Relaxed structures from a DFT study of interstitial H near the interface of HfSiO4 on Si(001)

They can include metastable forms and reference structures, such as a clean host or a free molecule. Learned potentials proposed many of the starting structures, and made any amorphous part.

A periodic cell (H5Hf19O88Si123, charge -1), relaxed in r2SCAN:
235
Lattice="10.8885 0 0 0 10.8885 0 -1.2979 0.0441 32.6726" pbc="T T T"
O 9.25 1.441 0.141
O 1.21 3.955 0.064
O 3.599 6.835 0.087
Si 0.253 5.241 0.448
Si 4.833 5.789 0.422
Si 5.625 10.26 0.423
Si 8.108 2.515 0.625
Si 7.435 8.665 0.611
Si 10.353 0.358 0.686
Si 2.286 2.903 0.745
Si 2.549 7.945 0.713
Si 9.333 4.194 1.727
Si 6.483 1.249 1.754
Si 6.458 6.886 1.783
Si 3.846 9.545 1.842
Si 3.853 4.168 1.896
Si 9.189 9.581 1.876
Si 1.046 1.427 2.038
Si 1.107 6.743 2.052
Si 5.195 2.696 3.141
Si 7.893 5.501 3.081
Si 2.471 0.01 3.222
Si 10.559 8.184 3.216
Si 7.855 0.036 3.272
Si 10.583 2.858 3.284
Si 5.128 8.163 3.269
Si 2.509 5.442 3.376
Si 6.567 4.096 4.49
Si 3.812 1.395 4.57
Si 9.228 1.433 4.594
Si 9.195 6.826 4.561
Si 1.085 9.535 4.561
Si 6.503 9.541 4.614
Si 1.086 4.112 4.678
Si 3.828 6.838 4.689
Si 10.616 0.04 5.911
Si 7.881 2.776 5.947
Si 5.221 5.436 5.935
Si 5.149 0.031 5.954
Si 2.447 2.717 5.976
Si 10.58 5.496 5.955
Si 2.427 8.205 5.979
Si 7.866 8.175 5.96
Si 1.079 1.361 7.332
Si 6.523 1.398 7.295
Si 3.827 4.099 7.294
Si 9.244 4.119 7.329
Si 1.058 6.842 7.315
Si 6.534 6.804 7.343
Si 3.793 9.565 7.338
Si 9.256 9.557 7.276
Si 7.886 0.018 8.635
Si 2.447 5.469 8.634
Si 2.435 0.018 8.713
Si -0.282 2.741 8.68
Si 5.176 2.75 8.664
Si 7.895 5.459 8.716
Si -0.289 8.206 8.664
Si 5.155 8.18 8.686
Si 3.831 1.399 10.028
Si 9.219 1.37 10.022
Si 1.11 4.113 10.015
Si 3.775 6.815 10.039
Si 9.257 6.851 10.043
Si 6.546 9.548 10.028
Si 6.514 4.092 10.063
Si 1.068 9.525 10.056
Si 5.188 0.032 11.382
Si 7.852 2.697 11.416
Si 2.5 2.78 11.378
Si -0.248 5.486 11.367
Si 5.145 5.47 11.405
Si 2.424 8.161 11.43
Si 7.888 8.186 11.419
Si -0.316 10.889 11.373
Si 1.112 1.373 12.618
Si 9.25 4.113 12.658
Si 3.84 9.547 12.72
Si 6.493 1.348 12.845
Si 3.835 4.119 12.824
Si 1.073 6.798 12.825
Si 6.497 6.827 12.769
Si 9.234 9.55 12.798
Si -0.223 2.749 13.913
Si 2.445 0.033 13.995
Si 7.859 5.397 14.046
Si 5.159 2.742 14.237
Si 2.475 5.468 14.207
Si -0.323 8.162 14.165
Si 5.173 8.237 14.155
Si 7.85 10.851 14.21
Si 9.324 1.443 15.276
Si 1.057 4.022 15.408
Si 9.088 6.814 15.444
Si 1.153 9.557 15.39
Si 3.677 1.367 15.495
Si 6.608 4.071 15.578
Si 3.854 6.864 15.564
Si 6.535 9.48 15.7
Si -0.131 0.183 16.595
Si -0.485 5.293 16.585
Si 5.629 5.869 16.726
Si 8.367 2.95 16.786
Si 2.722 8.525 16.834
Si 4.903 10.778 16.824
Si 2.02 2.427 16.872
Si 7.337 7.531 16.935
O 9.371 4.185 17.234
O 0.901 1.258 17.36
O 3.851 9.628 17.491
O 0.368 6.175 17.639
H 9.972 10.323 17.605
O 5.352 0.809 18.108
O 8.208 1.989 18.059
H 5.243 5.488 18.106
O 2.396 2.957 18.346
O 2.026 8.242 18.28
O 7.649 7.518 18.526
Hf 0.557 7.138 19.323
O 3.143 0.61 19.597
Si 4.777 0.973 19.612
O -0.317 0.398 19.837
O 9.908 8.527 19.792
Hf 8.832 1.68 19.936
Hf 1.492 2.051 19.942
O 9.802 5.835 19.906
Hf 3.18 9.401 19.94
O -0.145 3.197 20.034
O 4.152 7.715 20.008
O 5.057 2.427 20.236
O 4.305 5.025 20.244
O 7.516 0.335 20.294
O 1.951 6.246 20.306
O 8.309 3.6 20.368
O 1.26 9.169 20.391
Hf 8.241 7.203 20.456
Si -0.245 9.796 20.536
O 5.202 10.515 20.47
Si 9.709 4.348 20.641
Si 3.523 6.376 20.713
Si 4.19 3.599 21
O 2.65 3.146 21.052
O 7.627 8.95 21.305
Si 6.632 10.32 21.457
O 6.886 6.175 21.605
O 1.366 0.94 21.866
O 3.172 9.78 22.048
O 9.308 1.66 22.082
O -0.644 9.888 22.1
O 9.992 4.655 22.182
O 3.643 6.64 22.282
O 9.181 7.133 22.333
O 4.804 3.872 22.506
O 6.9 0.576 22.638
O 5.76 9.241 22.602
Si 2.65 0.305 22.703
O 3.812 1.366 22.905
Si 7.989 1.695 23.099
Hf 7.422 7.938 23.235
Hf -0.204 0.423 23.301
O 7.272 3.122 23.338
Hf 6.461 5.071 23.284
Si 9.678 5.694 23.444
Hf 4.193 8.22 23.356
O 0.13 6.527 23.899
O 5.705 6.979 23.945
O 8.074 5.979 24.042
O 1.837 0.046 24.095
O 2.207 8.08 24.086
Hf 4.528 2.684 24.207
O 8.88 1.028 24.337
H 9.839 4.607 24.483
O 7.864 9.159 24.662
Si 1.351 6.899 24.822
O -0.229 10.089 24.978
O 5.606 1.293 25.052
O 5.549 4.374 25.172
O 2.383 5.684 25.188
O 4.041 9.344 25.174
O 2.962 3.129 25.337
Hf 1.762 9.482 25.719
Hf 8.854 10.366 25.78
Si 2.489 4.424 26.191
O 0.955 7.734 26.165
Si 5.894 1.127 26.608
Si 4.558 9.319 26.7
O 7.449 0.745 26.909
O 1.045 4.312 26.949
O -1.051 1.213 26.956
O 5.66 8.187 27.071
Hf 5.683 4.45 27.178
O 5.105 10.75 27.193
O 5.607 2.527 27.328
O 1.224 10.656 27.255
O 3.56 4.652 27.434
O 8.962 9.226 27.409
O 3.18 9.124 27.523
O 7.6 4.749 27.728
Si 0.209 0.802 27.822
O 1.116 2.05 28.411
O 5.183 6.164 28.645
Si 5.797 7.671 28.625
Hf 8.404 1.135 28.668
Hf 0.577 4.124 28.781
O 9.544 3.241 28.887
Si 8.458 8.934 28.903
Si 8.618 4.633 28.974
O 7.379 7.712 29.013
O 3.52 0.884 29.077
O -0.95 5.646 29.059
O -0.597 0.332 29.189
O 7.829 10.308 29.476
Si 2.292 1.733 29.592
O 5.217 3.823 29.568
O 1.599 5.751 29.642
O 4.898 8.578 29.599
Hf 3.347 9.801 29.628
Hf 3.668 5.073 29.678
O 7.165 2.103 29.785
O -1.097 8.543 29.818
O 2.388 3.347 29.904
O 1.611 8.81 29.914
O 7.698 4.586 30.324
Si 6.532 3.425 30.425
Hf 0.152 7.039 30.38
O 1.556 0.715 30.63
Hf 0.196 10.128 30.728
O 3.974 5.416 31.578
O 3.842 10.282 31.551
O -0.961 6.117 31.721
H 6.57 8.3 31.919
O 6.115 3.213 31.969
O 0.406 8.437 32.049
O -1.04 10.792 32.054
H 1.698 2.241 32.334

A periodic cell (H5Hf19O88Si123, charge -1), relaxed in r2SCAN:
235
Lattice="10.8885 0 0 0 10.8885 0 -1.2979 0.0441 32.6726" pbc="T T T"
O 1.183 3.969 0.058
O 3.593 6.856 0.056
O 9.211 1.49 0.18
Si 0.261 5.286 0.42
Si 5.579 10.312 0.431
Si 4.765 5.751 0.457
Si 8.084 2.595 0.618
Si 7.381 8.692 0.598
Si 10.322 0.398 0.677
Si 2.253 2.909 0.732
Si 2.547 7.98 0.691
Si 6.456 1.304 1.737
Si 9.33 4.246 1.725
Si 6.417 6.894 1.767
Si 9.156 9.603 1.849
Si 3.784 4.173 1.939
Si 3.829 9.563 1.858
Si 1.018 1.445 2.041
Si 1.102 6.777 2.038
Si 7.869 5.532 3.074
Si 2.445 0.027 3.224
Si 7.83 0.07 3.247
Si 5.163 2.717 3.152
Si 10.534 8.208 3.194
Si 10.563 2.889 3.28
Si 5.109 8.175 3.27
Si 2.46 5.466 3.397
Si 6.546 4.12 4.486
Si 3.786 1.409 4.575
Si 9.204 1.456 4.582
Si 9.174 6.853 4.552
Si 1.056 9.552 4.556
Si 6.485 9.566 4.6
Si 1.05 4.132 4.694
Si 3.804 6.856 4.69
Si 10.591 0.06 5.903
Si 7.857 2.794 5.941
Si 5.199 5.454 5.935
Si 5.128 0.045 5.951
Si 2.425 2.737 5.979
Si 10.546 5.519 5.96
Si 2.401 8.223 5.976
Si 7.848 8.202 5.952
Si 1.056 1.376 7.328
Si 6.503 1.413 7.291
Si 3.809 4.115 7.295
Si 9.216 4.135 7.329
Si 6.516 6.825 7.335
Si 1.036 6.858 7.315
Si 3.771 9.579 7.335
Si 9.237 9.577 7.273
Si 7.866 0.034 8.633
Si 2.426 5.483 8.633
Si 2.414 0.033 8.709
Si -0.304 2.757 8.676
Si 5.158 2.764 8.662
Si 7.871 5.476 8.713
Si -0.308 8.223 8.661
Si 5.135 8.194 8.682
Si 3.812 1.411 10.025
Si 9.202 1.382 10.02
Si 1.092 4.122 10.014
Si 3.758 6.827 10.036
Si 9.24 6.864 10.038
Si 6.528 9.56 10.026
Si 6.496 4.105 10.062
Si 1.052 9.538 10.055
Si -0.331 0.014 11.371
Si 5.168 0.043 11.377
Si 7.836 2.708 11.413
Si 2.482 2.788 11.379
Si -0.267 5.497 11.362
Si 5.125 5.479 11.404
Si 2.409 8.172 11.427
Si 7.873 8.197 11.415
Si 1.099 1.379 12.625
Si 9.239 4.119 12.656
Si 3.823 9.558 12.718
Si 6.474 1.358 12.839
Si 3.819 4.125 12.825
Si 1.059 6.804 12.819
Si 6.483 6.834 12.763
Si 9.222 9.56 12.794
Si -0.231 2.76 13.918
Si 2.43 0.036 14.005
Si 7.841 5.396 14.038
Si 5.163 8.248 14.145
Si 5.141 2.745 14.239
Si 2.458 5.475 14.205
Si -0.331 8.172 14.158
Si 7.835 10.863 14.2
Si 9.31 1.449 15.269
Si 1.056 4.024 15.422
Si 9.081 6.814 15.421
Si 1.145 9.55 15.404
Si 3.663 1.371 15.504
Si 3.846 6.872 15.55
Si 6.596 4.067 15.58
Si 6.525 9.492 15.691
Si -0.151 0.183 16.584
Si -0.502 5.294 16.572
Si 5.612 5.871 16.714
Si 8.362 2.953 16.79
Si 2.734 8.524 16.84
Si 4.897 10.785 16.829
Si 2.009 2.421 16.895
Si 7.324 7.528 16.89
O 9.354 4.199 17.239
O 0.88 1.258 17.338
O 3.86 9.626 17.507
O 0.333 6.18 17.642
H 9.944 10.336 17.598
O 5.347 0.819 18.114
O 8.234 2.001 18.076
H 5.232 5.515 18.105
O 2.078 8.199 18.299
O 2.389 2.921 18.381
O 7.651 7.491 18.492
Hf 0.613 7.105 19.317
O 3.16 0.587 19.639
Si 4.789 0.954 19.625
O -0.264 0.365 19.83
O 9.949 8.498 19.762
Hf 8.873 1.63 19.932
Hf 1.546 2.046 20.022
O 9.842 5.804 19.98
Hf 3.22 9.368 19.984
O -0.098 3.188 20.12
O 4.162 7.665 20.103
O 7.547 0.276 20.228
O 5.099 2.373 20.303
O 4.388 4.971 20.348
O 1.984 6.145 20.274
O 8.343 3.55 20.42
Hf 8.275 7.203 20.36
O 1.299 9.113 20.415
O 5.222 10.465 20.445
Si -0.201 9.765 20.526
Si 9.728 4.309 20.701
Si 3.532 6.295 20.756
O 2.708 3.134 21.12
Si 4.265 3.543 21.117
O 7.623 8.899 21.25
Si 6.654 10.27 21.396
O 7.093 6.141 21.628
O 1.403 0.894 21.909
O 9.367 1.584 22.058
O -0.624 9.839 22.076
O 3.215 9.766 22.099
O 9.981 4.652 22.271
O 3.559 6.544 22.332
O 9.34 7.284 22.323
O 6.96 0.489 22.57
O 4.918 3.796 22.605
O 5.751 9.153 22.582
Si 2.695 0.299 22.774
O 3.809 1.403 22.969
Si 8.053 1.577 23.07
Si 9.709 5.961 23.204
Hf 7.36 7.913 23.177
Hf -0.164 0.324 23.328
O 7.384 3.013 23.338
Hf 6.599 4.936 23.334
Hf 4.139 8.128 23.357
O 5.753 6.867 23.862
O 8.3 5.83 24.036
O 2.024 8.029 23.973
O 0.118 6.082 24.143
O 1.871 10.883 24.154
O 8.92 0.907 24.301
Hf 4.673 2.572 24.38
O 7.854 9.057 24.633
O 5.645 0.882 24.799
Si 1.375 6.813 24.841
O -0.238 9.971 24.962
O 5.806 4.274 25.157
O 2.588 5.784 25.207
O 3.948 8.99 25.234
O 3.05 3.22 25.314
Hf 1.701 9.401 25.766
Hf 8.833 10.255 25.794
Si 2.718 4.517 26.218
O 0.933 7.635 26.17
Si 5.825 0.825 26.384
O 7.372 0.586 26.803
O 5.188 2.264 26.773
Si 4.46 9.048 26.773
O 9.774 1.188 26.853
O 1.267 4.451 26.975
O 5.076 10.493 27.072
Hf 5.915 4.094 27.206
O 5.499 7.895 27.222
O 1.102 10.601 27.262
O 3.845 4.719 27.42
O 8.96 9.082 27.374
O 3.054 9.055 27.565
H 7.29 2.811 27.674
O 7.584 5.123 27.729
Si 0.123 0.824 27.775
O 1.081 2.081 28.262
Hf 8.293 1.297 28.549
O 9.553 3.395 28.715
Hf 0.612 4.199 28.74
O 3.516 0.922 28.936
Si 8.65 4.796 28.897
Si 5.747 7.77 28.852
Si 8.427 8.982 28.889
O -0.884 5.768 29.024
O 7.345 7.786 29.135
O -0.689 0.471 29.164
O 5.001 6.439 29.34
O 7.798 10.396 29.308
Si 2.257 1.744 29.429
O 5.388 3.802 29.418
O 4.988 8.995 29.561
Hf 3.271 9.911 29.645
Hf 3.717 5.037 29.742
O 1.656 5.773 29.664
O 2.356 3.324 29.816
O -1.127 8.621 29.827
O 1.545 8.823 29.911
O 7.297 2.067 30.029
O 7.788 4.634 30.28
Hf 0.206 7.109 30.349
Si 6.645 3.464 30.43
O 1.564 0.68 30.453
Hf 0.107 10.177 30.667
O 3.739 10.368 31.582
O 3.873 5.179 31.686
O -0.905 6.167 31.704
H 6.517 8.33 31.906
O 6.142 3.36 31.965
O -1.055 10.875 32.039
O 0.398 8.521 32.057
H 1.664 2.248 32.314

A periodic cell (H5Hf19O88Si123, charge -1), relaxed in r2SCAN:
235
Lattice="10.8885 0 0 0 10.8885 0 -1.2979 0.0441 32.6726" pbc="T T T"
O 1.208 3.928 0.082
O 3.593 6.815 0.098
O 9.253 1.413 0.192
Si 4.833 5.773 0.442
Si 0.269 5.227 0.47
Si 5.639 10.239 0.465
Si 7.442 8.636 0.633
Si 10.368 0.331 0.704
Si 8.122 2.49 0.688
Si 2.287 2.872 0.75
Si 2.557 7.933 0.743
Si 6.492 1.22 1.794
Si 9.352 4.176 1.758
Si 6.46 6.861 1.806
Si 3.857 4.137 1.901
Si 3.861 9.518 1.877
Si 9.204 9.547 1.888
Si 1.058 1.398 2.056
Si 1.121 6.718 2.079
Si 7.896 5.473 3.099
Si 5.194 2.67 3.159
Si 10.565 8.152 3.234
Si 2.478 10.869 3.242
Si 10.596 2.829 3.303
Si 5.137 8.132 3.295
Si 7.87 10.887 3.291
Si 2.519 5.407 3.391
Si 6.569 4.066 4.503
Si 3.814 1.367 4.586
Si 9.236 1.403 4.606
Si 9.197 6.797 4.575
Si 1.087 9.505 4.574
Si 6.513 9.509 4.631
Si 1.095 4.082 4.694
Si 3.833 6.803 4.704
Si 10.618 0.008 5.922
Si 5.223 5.402 5.948
Si 2.449 2.686 5.99
Si 7.882 2.743 5.954
Si 10.581 5.464 5.963
Si 7.869 8.142 5.974
Si 2.427 8.171 5.986
Si 5.152 10.888 5.961
Si 1.078 1.328 7.338
Si 6.522 1.365 7.3
Si 3.827 4.067 7.303
Si 9.243 4.086 7.331
Si 1.056 6.81 7.32
Si 3.793 9.532 7.339
Si 9.255 9.526 7.283
Si 6.534 6.77 7.35
Si 2.442 5.435 8.636
Si 7.882 10.873 8.637
Si -0.286 2.707 8.681
Si 5.172 2.712 8.665
Si 7.893 5.423 8.717
Si 5.15 8.146 8.685
Si -0.293 8.172 8.665
Si 2.433 10.871 8.712
Si 9.213 1.337 10.019
Si 3.822 1.363 10.026
Si 1.104 4.078 10.013
Si 3.769 6.782 10.036
Si 9.252 6.816 10.041
Si 6.539 9.514 10.024
Si 6.51 4.054 10.056
Si 1.064 9.492 10.051
Si 2.488 2.742 11.374
Si 7.844 2.663 11.409
Si -0.257 5.447 11.36
Si 5.136 5.426 11.39
Si 2.414 8.127 11.421
Si 7.877 8.149 11.41
Si -0.321 10.856 11.364
Si 5.178 10.884 11.373
Si 1.094 1.343 12.617
Si 9.239 4.077 12.651
Si 6.486 6.779 12.749
Si 3.823 9.516 12.707
Si 6.481 1.315 12.83
Si 3.827 4.079 12.812
Si 1.063 6.761 12.81
Si 9.226 9.516 12.778
Si -0.246 2.713 13.917
Si 7.849 5.36 14.036
Si 2.43 10.892 13.985
Si -0.337 8.126 14.141
Si 5.148 8.178 14.117
Si 5.149 2.705 14.226
Si 2.462 5.428 14.185
Si 7.841 10.817 14.181
Si 9.296 1.403 15.277
Si 1.044 3.997 15.395
Si 9.083 6.78 15.428
Si 1.131 9.515 15.362
Si 3.665 1.337 15.483
Si 3.832 6.819 15.545
Si 6.599 4.032 15.566
Si 6.523 9.419 15.625
Si -0.146 0.14 16.572
Si -0.494 5.268 16.582
Si 5.617 5.835 16.698
Si 4.893 10.689 16.736
Si 8.355 2.924 16.791
Si 2.692 8.481 16.804
Si 1.995 2.399 16.853
Si 7.317 7.503 16.888
O 9.364 4.16 17.226
O 0.892 1.221 17.3
O 3.834 9.571 17.422
H 9.976 10.287 17.602
O 0.312 6.148 17.674
O 5.421 0.644 18.029
O 8.21 2.005 18.095
H 5.247 5.469 18.084
O 2.324 2.972 18.324
O 1.994 8.233 18.257
O 7.614 7.526 18.494
Hf 0.551 7.159 19.316
O 3.151 0.614 19.507
Si 4.796 0.95 19.482
O -0.328 0.451 19.824
O 9.887 8.575 19.755
O 5.087 2.469 19.865
Hf 3.161 9.435 19.947
Hf 8.831 1.718 19.973
Hf 1.543 2.13 19.998
O 9.795 5.896 20.018
O 4.14 7.752 19.969
O -0.075 3.296 20.198
O 4.356 5.075 20.154
O 7.484 0.412 20.318
O 1.955 6.255 20.285
O 8.338 3.641 20.416
Hf 8.202 7.305 20.395
O 1.241 9.196 20.365
Si -0.256 9.844 20.502
O 5.178 10.575 20.482
Si 9.709 4.402 20.744
Si 3.539 6.389 20.658
Si 4.37 3.595 20.817
O 2.823 3.153 21.024
O 7.575 9.021 21.292
Si 6.595 10.396 21.475
O 6.985 6.298 21.654
O 1.386 0.98 21.87
O 9.324 1.678 22.109
O 3.146 9.794 22.05
O -0.647 9.925 22.064
O 5.232 3.629 22.175
O 3.669 6.637 22.229
O 9.911 4.752 22.321
O 9.288 7.381 22.329
O 5.702 9.284 22.623
Si 2.656 0.332 22.723
O 6.902 0.618 22.674
O 3.812 1.386 22.939
Si 8.011 1.724 23.145
Si 9.599 6.061 23.243
Hf 7.328 8.001 23.212
Hf -0.205 0.415 23.307
O 7.41 3.181 23.417
Hf 6.406 5.04 23.371
Hf 4.123 8.2 23.351
H 4.508 4.787 23.856
O 8.174 6.007 24.047
O 5.696 7.037 23.954
O 2.047 7.994 24.011
O 1.823 0.037 24.094
Hf 4.565 2.826 24.089
O -0.007 6.203 24.208
O 8.909 1.015 24.356
O 7.83 9.173 24.661
Si 1.303 6.838 24.895
O -0.246 10.041 24.95
O 5.691 1.519 25.031
O 3.912 9.212 25.198
O 3.059 3.172 25.344
O 2.411 5.713 25.269
O 5.985 4.386 25.384
Hf 1.712 9.461 25.712
Hf 8.847 10.34 25.796
Si 2.574 4.426 26.239
O 0.933 7.72 26.208
Si 5.917 1.178 26.564
Si 4.513 9.322 26.706
O 7.436 0.663 26.909
O -1.061 1.223 26.971
O 1.117 4.287 26.983
O 5.019 10.81 26.987
O 5.657 8.242 27.104
O 1.179 10.636 27.227
Hf 5.816 4.414 27.294
O 9.009 9.19 27.41
O 5.715 2.478 27.468
O 3.64 4.632 27.482
O 3.175 9.143 27.587
Si 0.203 0.802 27.832
O 7.713 4.741 27.866
O 1.163 2.015 28.407
Si 5.814 7.699 28.648
Hf 8.39 1.123 28.676
O 5.212 6.191 28.696
Hf 0.654 4.099 28.822
Si 8.497 8.91 28.905
O 9.635 3.216 28.979
O 7.402 7.708 29.012
O 3.578 0.843 29.087
Si 8.714 4.604 29.104
O -0.862 5.625 29.139
O -0.598 0.33 29.198
O 7.856 10.285 29.467
Si 2.342 1.694 29.58
O 5.311 3.841 29.65
O 4.938 8.614 29.637
Hf 3.734 5.057 29.701
O 1.669 5.729 29.685
Hf 3.351 9.782 29.68
O -1.068 8.519 29.833
O 7.241 2.086 29.889
O 2.446 3.303 29.912
O 1.616 8.763 29.953
Hf 0.218 7.027 30.415
Si 6.605 3.413 30.518
O 7.8 4.551 30.459
O 1.598 0.655 30.599
Hf 0.194 10.108 30.734
O 3.998 5.404 31.61
O 3.846 10.269 31.6
O -0.915 6.126 31.765
H 6.566 8.273 31.939
O 6.128 3.198 32.042
O 0.416 8.455 32.093
O -1.032 10.798 32.055
H 1.682 2.208 32.328

A periodic cell (H5Hf19O88Si123, charge +1), relaxed in r2SCAN:
235
Lattice="10.8885 0 0 0 10.8885 0 -1.2979 0.0441 32.6726" pbc="T T T"
O 1.205 3.937 0.048
O 9.24 1.434 0.107
O 3.588 6.81 0.052
Si 4.824 5.77 0.426
Si 5.631 10.244 0.442
Si 0.245 5.217 0.453
Si 8.095 2.502 0.603
Si 7.435 8.648 0.613
Si 10.344 0.356 0.674
Si 2.278 2.882 0.735
Si 2.553 7.92 0.72
Si 9.32 4.177 1.718
Si 6.483 1.24 1.754
Si 6.452 6.871 1.782
Si 3.843 9.528 1.844
Si 3.846 4.145 1.891
Si 9.193 9.571 1.868
Si 1.038 1.413 2.034
Si 1.103 6.723 2.052
Si 5.194 2.684 3.143
Si 7.889 5.487 3.081
Si 10.561 8.175 3.214
Si 2.466 10.885 3.221
Si 7.86 0.026 3.269
Si 10.577 2.845 3.28
Si 5.127 8.148 3.272
Si 2.509 5.426 3.376
Si 6.567 4.084 4.494
Si 3.809 1.382 4.57
Si 9.228 1.422 4.597
Si 9.195 6.816 4.559
Si 1.085 9.522 4.566
Si 6.505 9.531 4.612
Si 1.082 4.099 4.676
Si 3.827 6.824 4.69
Si 10.618 0.031 5.915
Si 5.222 5.426 5.939
Si 5.15 0.021 5.955
Si 2.447 2.708 5.977
Si 7.883 2.767 5.951
Si 10.582 5.488 5.957
Si 2.43 8.193 5.984
Si 7.868 8.167 5.96
Si 1.081 1.353 7.337
Si 6.524 1.388 7.299
Si 3.828 4.09 7.298
Si 9.247 4.111 7.333
Si 1.062 6.831 7.322
Si 6.537 6.796 7.345
Si 9.256 9.549 7.28
Si 3.797 9.555 7.342
Si 7.889 0.013 8.642
Si 2.452 5.459 8.645
Si 2.44 0.012 8.716
Si -0.278 2.736 8.688
Si 5.179 2.744 8.667
Si 7.901 5.455 8.72
Si -0.284 8.201 8.667
Si 5.162 8.173 8.693
Si 3.835 1.393 10.033
Si 9.223 1.366 10.031
Si 1.115 4.104 10.03
Si 3.784 6.808 10.049
Si 9.266 6.846 10.048
Si 6.552 9.543 10.039
Si 6.52 4.087 10.066
Si 1.071 9.523 10.061
Si 5.193 0.031 11.389
Si 7.859 2.699 11.424
Si 2.505 2.764 11.392
Si -0.24 5.487 11.377
Si 5.157 5.462 11.416
Si 2.428 8.159 11.432
Si 7.904 8.186 11.427
Si -0.31 10.889 11.384
Si 1.114 1.364 12.646
Si 9.261 4.114 12.67
Si 3.836 9.549 12.722
Si 3.842 4.108 12.832
Si 1.08 6.805 12.837
Si 6.521 6.822 12.772
Si 9.248 9.55 12.816
Si 6.499 1.35 12.851
Si -0.21 2.76 13.935
Si 2.438 10.9 14.027
Si 7.886 5.404 14.066
Si 5.184 8.238 14.131
Si 2.483 5.466 14.205
Si -0.302 8.173 14.195
Si 7.865 10.865 14.217
Si 5.162 2.733 14.252
Si 9.344 1.448 15.298
Si 1.067 4.044 15.435
Si 3.661 1.361 15.509
Si 9.126 6.819 15.479
Si 3.887 6.854 15.538
Si 1.167 9.543 15.472
Si 6.618 4.071 15.578
Si 6.528 9.487 15.676
Si -0.117 0.206 16.642
Si -0.462 5.301 16.651
Si 5.649 5.871 16.723
Si 8.376 2.976 16.779
Si 4.891 10.761 16.809
Si 2.024 2.451 16.895
Si 7.332 7.554 16.888
Si 2.767 8.454 16.863
O 9.381 4.195 17.281
O 0.899 1.296 17.435
O 3.863 9.603 17.576
H 9.966 10.36 17.648
O 0.36 6.118 17.802
O 5.353 0.818 18.076
O 8.198 2.046 18.083
H 5.264 5.536 18.118
O 2.39 3.003 18.379
O 2.22 8.038 18.368
O 7.612 7.585 18.517
Hf 0.639 7.12 19.427
O 3.133 0.634 19.604
Si 4.763 0.994 19.558
O -0.327 0.449 19.834
O 9.954 8.527 19.784
Hf 8.824 1.736 19.919
Hf 1.488 2.083 19.937
Hf 3.23 9.4 19.852
O 9.789 5.892 20.08
O 5.087 2.43 20.191
O -0.135 3.27 20.172
O 7.464 0.435 20.262
O 4.311 5.022 20.282
O 1.298 9.249 20.271
Hf 8.224 7.338 20.362
O 4.143 7.759 20.429
O 5.185 10.524 20.419
O 8.292 3.626 20.474
Si -0.209 9.841 20.486
O 1.963 6.307 20.637
Si 9.68 4.38 20.759
Si 3.565 6.314 20.921
Si 4.227 3.561 20.992
O 2.687 3.134 21.08
O 7.645 9.075 21.271
Si 6.601 10.402 21.395
O 6.862 6.421 21.626
O 1.37 0.965 21.889
O 3.155 9.81 22.044
O 9.361 1.601 22.08
O -0.571 9.854 22.059
O 9.876 4.705 22.349
O 9.207 7.357 22.378
O 4.939 3.79 22.478
O 3.992 6.34 22.508
O 6.884 0.635 22.609
O 5.735 9.32 22.565
Si 2.658 0.34 22.709
O 3.832 1.381 22.923
Si 8.086 1.572 23.104
Hf 6.058 5.439 23.244
Hf 7.358 8.144 23.202
Hf -0.147 0.346 23.31
Si 9.499 6.009 23.251
Hf 4.073 8.295 23.263
O 7.47 3.065 23.486
O 2.059 7.908 23.904
O 8.02 5.84 23.962
H 8.049 3.558 24.083
O 5.716 7.238 24.056
O 1.859 10.896 24.099
Hf 4.552 2.688 24.239
O -0.131 6.221 24.235
O 8.957 0.971 24.35
O 7.827 9.262 24.665
Si 1.271 6.787 24.815
O -0.22 9.979 24.949
O 5.721 1.318 24.969
O 5.524 4.456 25.101
O 2.321 5.578 25.112
O 3.949 9.212 25.109
O 2.964 3.069 25.347
Hf 1.748 9.419 25.729
Hf 8.914 10.336 25.851
Si 2.464 4.369 26.186
O 0.996 7.657 26.152
Si 5.919 1.11 26.543
Si 4.529 9.268 26.645
O 7.452 0.717 26.92
O -1.047 1.171 26.946
O 1.018 4.263 26.934
O 5.649 8.165 27.028
O 5.064 10.734 27.008
O 5.569 2.523 27.211
Hf 5.663 4.456 27.197
O 1.179 10.602 27.209
O 3.542 4.652 27.397
O 8.984 9.147 27.413
O 3.154 9.111 27.463
O 7.596 4.706 27.698
Si 0.212 0.768 27.829
O 1.134 2.009 28.383
O 5.166 6.153 28.613
Si 5.787 7.657 28.594
Hf 8.401 1.109 28.696
Hf 0.572 4.088 28.787
O 9.535 3.195 28.873
Si 8.463 8.883 28.916
O 3.551 0.852 29.028
Si 8.616 4.597 28.959
O -0.95 5.6 29.039
O 7.368 7.676 28.982
O -0.592 0.301 29.187
O 5.222 3.817 29.491
O 4.893 8.581 29.547
O 7.829 10.267 29.455
Si 2.325 1.698 29.559
O 1.594 5.711 29.63
O 7.12 2.077 29.741
Hf 3.649 5.06 29.692
Hf 3.344 9.795 29.675
O -1.099 8.507 29.831
O 2.405 3.311 29.875
O 1.618 8.776 29.909
O 7.685 4.553 30.293
Si 6.508 3.405 30.399
Hf 0.161 7.013 30.409
O 1.6 0.654 30.579
Hf 0.201 10.097 30.745
O 3.97 5.388 31.569
O 3.855 10.261 31.555
O -0.965 6.089 31.713
O 6.089 3.187 31.934
H 6.556 8.291 31.913
O 0.403 8.419 32.05
O -1.04 10.802 32.032
H 1.68 2.221 32.313
